DFT results

HSEsol run on Br4K2Sr (I-42d) finished: ΔE_f = -2.07 eV atom⁻¹
r2SCAN+U run on Ba2MnNiO6 (Fm-3m) finished: D_calc = 6.44 g/cm3
DFT-r2SCAN run on MoOsTaV (P4/nmm) finished: D_calc = 14.25 g/cm3, cohesion energy = 6.97 eV atom⁻¹, density of states at the Fermi level = 0.298 per eV per atom
DFT-r2SCAN run on Ni2NbSn (Fm-3m) finished: net spin moment = 0.00 μB/atom
DFT-r2SCAN run on AsCoTi (Pnma) finished: net spin moment = 0.00 μB/atom
DFT-r2SCAN run on CaH3Li (Pnma) finished: D_calc = 1.61 g/cm3, formation energy with respect to competing phases = 18 meV atom⁻¹, cohesion energy = 2.71 eV atom⁻¹
DFT-r2SCAN run on Cs2PuO4 (I4/mmm) finished: D_calc = 6.68 g/cm3, formation energy with respect to competing phases = -69 meV atom⁻¹, cohesion energy = 4.74 eV atom⁻¹
DFT-HSE06 run on LaO6SbSr2 (P21/c) finished: calculated band gap = 5.52 eV
DFT-r2SCAN run on chromium orthoniobate (CrNbO4) (I41md) finished: D_calc = 5.32 g/cm3, formation energy with respect to competing phases = 7 meV atom⁻¹, cohesion energy = 6.25 eV atom⁻¹
r2SCAN+U run on FeO4Os (Pnc2) finished: formation energy with respect to competing phases = 10 meV atom⁻¹
DFT-PBE run on caesium cadmium triiodide (CsCdI3) (P63/mmc) finished: D_calc = 4.54 g/cm3, formation energy with respect to competing phases = 40 meV atom⁻¹, cohesion energy = 2.07 eV atom⁻¹
DFT-r2SCAN run on Ga2IrLi4 (R-3m) finished: D_calc = 5.83 g/cm3, formation energy with respect to competing phases = 13 meV atom⁻¹, cohesion energy = 3.11 eV atom⁻¹, density of states at the Fermi level = 0.35 per eV per atom